Calculated properties

InGaZnO₄ in a low-density amorphous state at 5.24 g/cm³, hydroxyl's O at interstitial H (charge +1); HSE06 on r2SCAN geometries (remark: such values missed their lab check; a learned potential made the glass; some sites aren't minima in HSE06; some sites include a lasting rearrangement of the glass); size of the quadrupole coupling C_Q of ¹⁷O (mean over the 6 sites where it's bonded to 2 In and 1 Zn) 5.74 MHz; size of the quadrupole coupling C_Q of ¹⁷O (mean over the 3 sites where it's bonded to 1 In and 1 Ga) 6.66 MHz; size of the quadrupole coupling C_Q of ¹⁷O (mean over the 3 sites where it's bonded to 1 In, 1 Ga and 1 Zn) 5.81 MHz; size of the quadrupole coupling C_Q of ¹⁷O (mean over the 3 sites where it's bonded to 1 In and 2 Zn) 6.25 MHz
Li + Kr system (two neutral atoms in free space), lowest electronic state found, relative to the separate atoms; scalar-relativistic MP2 (remark: not checked against measurements); interaction energy (0.8 Å apart) 69.75 eV; interaction energy (0.9 Å apart) 48.62 eV; interaction energy (1 Å apart) 34.34 eV; interaction energy (1.1 Å apart) 24.18 eV; interaction energy (1.2 Å apart) 16.88 eV; interaction energy (1.3 Å apart) 11.69 eV
amorphous In-Ga mixed oxide with a molar In-to-Ga ratio of 1:2, O atom (bonded to 1 In and 2 Ga; 2.82 Å from the defect) at an O vacancy holding one H (charge +1; as H on metal; the missing O was bonded to 1 In and 3 Ga; nearest metals Ga at 2.1 Å, Ga at 2.1 Å, In at 2.2 Å, Ga at 2.4 Å and Ga at 3.2 Å); r²SCAN (remark: not checked against measurements; a learned potential made the glass; without the cell's charged background, about 0.2 eV higher per unit of positive charge; with the core hole its sign may differ); initial-state O 1s binding-energy shift (relative to its element's mean in the defect-free film) 0.48 eV; initial-state O 1s binding-energy shift (relative to the same atom without the defect) 0.01 eV
RuAl in No. 221, free-standing 1.04 nm thick (100) film, 7 atomic layers, both faces Al-terminated, with 5.6 F atoms/nm² adsorbed in an ordered layer on the top face; r²SCAN (remark: this method missed its lab check on elements' work functions); work function (mean of the top and bottom faces) 4.71 eV
*AlCl₂ + *CuCl → *AlCl₃ + *Cu on Al-terminated θ-phase CuAl₂(001); optB88-vdW//rev-vdW-DF2 (remark: the same calculation in rev-vdW-DF2 missed its lab check); activation barrier from the separately adsorbed reactants 0.45 eV
bare W(110) slab, reaction HfCl4 → HfCl3* + Cl* at a full inhibitor layer of 3-hexyne (bound by hexyne → C6H9* + ½ H2; 3.4 per nm²), 1.48 nm² cell; rev-vdW-DF2//r2SCAN+rVV10 (remark: not checked against measurements); reaction energy (from the separated reactants to the adsorbed products) 0.89 eV
amorphous SiO₂ with a surface OH density of 4.1 nm⁻², N atom (in C4H12N2Zr; bonded to 2 C and Zr; one of 2 alike) of the adsorbed product of the step O-H* + O-Zr(NMe2)3* → (O)2Zr(NMe2)2* + HNMe2 (earlier: Zr(NMe2)4 binds at O-H and loses NMe2 as HNMe2), coverage 0.69 per nm²; PBEsol ΔSCF on r2SCAN+rVV10 geometries (remark: not checked against measurements; one small patch, and a learned potential made the glass; the surface is metastable, as it has a lower form; the product may have lower forms); core-level N 1s binding-energy shift (relative to N bonded to 2 C and Zr in gaseous Zr(NMe2)4) 0.58 eV
the reaction CNH* → NH* + C* on Co/Si-terminated CoSi2(110); harmonic transition-state theory on r2SCAN+rVV10//rev-vdW-DF2 (remark: the same calculation in rev-vdW-DF2 missed its lab check on barriers); log10 of the forward rate constant in s⁻¹ (200 °C) -0.2; log10 of the forward rate constant in s⁻¹ (300 °C) 1.7; log10 of the forward rate constant in s⁻¹ (400 °C) 3.0; log10 of the backward rate constant in s⁻¹ (300 °C, per site at unit coverages) -3.0
hydroxylated anatase TiO2(001), with 4.7 terminal OH per nm², reaction O-H* + TiCl4 → O-TiCl3* + HCl (first ligand exchange), 1.28 nm² cell; ωB97M-V//r2SCAN+rVV10 (remark: not checked against measurements); reaction energy (from the separated reactants to the separated products, at the best site found) -0.60 eV
4H-SiC in P63mc, Cl on C's site, 4H polytype, charge 0, spin 1/2, on the hexagonal site of C, about Cs symmetry, nucleus: Si with 3 C at 1.83 Å, 1 Cl at 2.51 Å and 3 Si at 2.63 to 2.64 Å, with the most spin; HSE (remark: the isotropic part lacks core polarization); isotropic ²⁹Si hyperfine coupling a -146 MHz; axial ²⁹Si hyperfine coupling b (A∥ = a + 2b) -47.0 MHz
H-covered Si(001)-2×1, with one As atom as the first atom's partner in its dimer, reaction H* + H* → H2(g) (recombinative desorption) at neighbouring atoms of two dimers in one row (Si-H and Si-H), no H on As, 2.36 nm² cell; transition-state theory on rev-vdW-DF2//r2SCAN+rVV10 (remark: r2SCAN+rVV10 missed its lab check on barriers); log10 of the rate constant of crossing the barrier in s⁻¹ (400 °C) -1.2; log10 of the rate constant of crossing the barrier in s⁻¹ (600 °C) 2.3; log10 of the rate constant of crossing the barrier in s⁻¹ (800 °C) 4.6; log10 of the rate constant of crossing the barrier in s⁻¹ (1000 °C) 6.1
N in place of one W atom 3.1 Å below the Si-terminated tetragonal WSi2(112) surface, N relaxes off the site; BEEF-vdW on rescaled rev-vdW-DF2 geometries (remark: the same calculation in rev-vdW-DF2 missed its lab check on pure metals; metastable, as a structure with a displaced host atom lies lower); substitution energy (N taken from gaseous NH3 minus 3/2 H2, W returned to solid W) 3.57 eV; segregation energy (from the like site 5.1 Å deep, negative if this site is favored) -1.17 eV
H_i in a-In-Zn-O (In:Zn = 2:1), 168-atom sample no. 8; r²SCAN (remark: a learned potential made the glass; not checked against measurements; the RPA puts such levels lower in energy; corrected for the glass's own relaxation; the trap may ionise in a larger cell); transition level below conduction band (+1/-1, between each charge's most stable site) -1.14 eV
(1 1 1)-oriented Ni₂Si surface in No. 62, outer planes as cut: Ni/Ni/Ni/Ni at depths of 0.0/0.1/0.3/0.4 Å, axes: 5.0 × 3.7 × 7.0 Å; r2SCAN+rVV10//rev-vdW-DF2 (remark: not checked against measurements); surface energy (at mid-range chemical potentials) 2.76 J/m2
twin boundary in MoP (WC-type, twin plane (336̄2)); r2SCAN + Landauer transport (remark: this method missed its lab check on pure metals' clean boundaries); specific resistance 3.29 fΩ m²; mean electron reflection probability 67.3 %; Landauer conductance per area 0.2043 ×10¹⁵ S/m²
bare α-Al₂O₃ (0001) substrate, Cl atom (bonded to Hf, and to Al of the surface; Cl-Hf 2.56 Å, Cl-surface Al 2.29 Å) of intact adsorbed HfCl4, coverage 0.73 per nm²; r2SCAN+rVV10 (remark: at best metastable, as a reacted form is lower); height above the adsorbate-free surface's top heavy atom 2.6 Å
gas-phase dissociative ionization e⁻ + SnMe3(SiH3) → SnMe3⁺ + SiH3 + 2 e⁻; ωB97M-V//ωB97X-D3(BJ) (remark: not checked against measurements); thermochemical threshold energy at 0 K 9.19 eV
gas-phase reaction Co(CO)2(NO)(PH3) → Co(CO)(NO)(PH3) + CO; a collision-limit estimate on ωB97M(2)//PBE0-D3(BJ) (remark: not checked against measurements; the functionals disagree widely; far from the other functionals); log10 of an upper bound on the high-pressure rate constant in s⁻¹ (200 °C) -11.5; log10 of an upper bound on the high-pressure rate constant in s⁻¹ (300 °C) -6.2; log10 of an upper bound on the high-pressure rate constant in s⁻¹ (400 °C) -2.6
gas-phase dissociative electron attachment e⁻ + AgCl(CNMe) → AgCl⁻ + CNMe, CNMe: methyl isocyanide; ωB97M-V//ωB97X-D3(BJ) (remark: not checked against measurements); thermochemical threshold energy at 0 K 0.12 eV
Ru(0001) (clean surface), surface Ru atom (bonded to 9 Ru, and to N of the adsorbate; 0.1 Å above the adsorbate-free surface's top heavy atom) beside intact adsorbed N2, coverage 0.99 per nm²; r2SCAN on r2SCAN+rVV10 geometries; Bader charge of Ru (ground state) 0.12 e; Bader charge of Ru (with the core hole, counting its charge) -0.16 e
the reaction cyclo[CH2CH2CH2CHCHCH]* → chd* + H* on Ni(111), chd: 1,3-cyclohexadiene; r2SCAN+rVV10//rev-vdW-DF2 (remark: not checked against measurements); reaction energy (each species adsorbed separately) -0.04 eV
a (111) superlattice of perovskite SrTiO3 and BaTiO3, 1 and 3 cation planes in turn, stress-free, space group R3m, pseudocubic axes a ≤ b ≤ c; PBEsol on r2SCAN+rVV10 geometries (remark: not checked against measurements); mean Born effective charge of Sr along a 2.61 e; mean Born effective charge of Sr along b 2.61 e; mean Born effective charge of Sr along c 2.61 e; mean Born effective charge of Ba along a 2.78 e; mean Born effective charge of Ba along b 2.78 e; mean Born effective charge of Ba along c 2.78 e
reaction Ni(iPr-amd)* + H* → Ni* + HiPr-amd* on Ni/Si-terminated NiSi(111), HiPr-amd: N,N'-diisopropylacetamidine, iPr-amd: N,N'-diisopropylacetamidinate; rev-vdW-DF2 (remark: this method missed its lab check; no saddle was found on the path); energy of the proposed path's top above the separately adsorbed reactants 1.92 eV
antipolar orthorhombic (Pbca) HfO₂ co-doped with 3.12 cat.% Gd and 3.12 cat.% Nb, stress-free, one quasi-random Hf30GdNbO64 cell; HSE06 on r2SCAN+rVV10 geometries (remark: not checked against measurements); energy relative to the polar Pca21 phase -13.0 meV per formula unit
rutile TiO2 with 1 P for Ti and 1 N for O in 8 formula units, lowest arrangement found, stress-free, space group P1, the ideal rutile cell's axes a ≤ b; r2SCAN+rVV10 (remark: not checked against measurements); lattice constant a 4.583 Å; lattice constant b 4.666 Å; lattice constant c 2.931 Å; volume per formula unit 31.31 Å³; largest deviation of a cell angle from 90° 1.9 degrees
gaseous ScCl, name: scandium monochloride; r2SCAN-D4//ωB97X-D3(BJ) (remark: not checked against measurements); anion vertical detachment energy 1.03 eV
the reaction AlBr2I* → AlBrI* + Br* on Al/Sc-terminated Al3Sc(111); r2SCAN+rVV10//rev-vdW-DF2 (remark: the same calculation in rev-vdW-DF2 missed its lab check); activation barrier from the adsorbed reactant 0.32 eV; energy of the transition state relative to the gas-phase reactant -2.00 eV
H interstitial close to the Si(110)/SiO₂ interface, 0.2 Å into the Si from interface 1, bonded to 1 Si at charge +1, bonded to 1 Si at charge -1; r²SCAN (remark: one site in one model; one charge is only metastable; the same calculation in HSE06 missed its lab check); transition level above valence band of Si (+1/0) 1.08 eV
aqueous cleavage of the Si-Si bond of SiH2(OH)-SiH2PH2 (a cluster model of phosphorus-doped silicon) by F⁻, 3 further explicit waters, etchant at 1 mol/L, associative path; LC-ωPBE-D3(BJ)/SMD//B3LYP-D4 (remark: this method missed its lab check); Gibbs energy barrier at 25 °C (largest rise from the reactants or any minimum reached first) 70.3 kJ/mol; log10 of the Eyring rate per bond in s⁻¹ (25 °C, 1 mol/L of etchant) 0.5
Ru at the coincidence interface of Cu(111) with Ru(0001), one solute atom per 0.72 nm², matched at 13:12 surface cells, rotated by 16.1°, Ru strained by -2.7% and -2.7%; r²SCAN (remark: this method missed its lab check; an idealized interface, with no sites tried inside the Ru; the conductor would break within itself first); Rice-Wang change in the work of separation per solute atom (negative if embrittling) (solute on the Ru fracture surface) 0.96 eV; change in the work of separation per area (solute on the Ru fracture surface) 0.21 J/m²
melt-quenched SiC thin film on bcc Mo(110), layer of 45 atoms per nm², mean of 2 samples, 112 Å² surface cell; r²SCAN (remark: not checked against measurements; a learned potential made the layer); fraction of reflected electrons that keep their in-plane wavevector 0.33; fraction of electrons reflected into another band 0.44
Al₈Mo₃ in No. 12, molybdenum self-interstitial, cell with β = 101°; r2SCAN + transition-state theory with r2SCAN vibrations (remark: this method missed its lab check on diffusion in compounds; its lowest form is Mo on Al's site plus Al interstitial; a lower path may exist); log10 of the defect's own diffusion coefficient in cm²/s at 300 °C (along b) -10.4